First-principles data

With DFT-PBEsol, we obtain for CeCuSi (space group P63/mmc) a bulk modulus of 96 GPa.

With DFT-PBEsol, we obtain for AlGaN2 (space group R3m) (m/n superlattice, m = 1, n = 1) a bulk modulus of 195 GPa.

With SevenNet-0 (machine-learned potential), we obtain for MnZnMo2O8 (space group P2) (m/n superlattice, m = 1, n = 1) a bulk modulus of 116 GPa.

With MACE-MPA-0 (machine-learned potential), we obtain for LiHg2InSe2S2 (space group C2) (m/n superlattice, m = 1, n = 1) a bulk modulus of 36 GPa.

With PET-OMat-S (machine-learned potential), we obtain for CeSnO4 (space group R-3m) (m/n superlattice, m = 1, n = 1) a bulk modulus of 169 GPa.

With PET-MAD-S 1.6 (machine-learned potential), we obtain for BaLaCuSe3 (space group P21/m) a bulk modulus of 43 GPa.

Calculations on ZnGa2Se2S2 (space group P-42m) (m/n superlattice, m = 2, n = 2) with PET-OMAD-S (machine-learned potential) yield a bulk modulus of 50 GPa.

With DFT-HSE06, we obtain for PtAuAl (space group Cmmm) (1 + 1 superlattice) a bulk modulus of 169 GPa.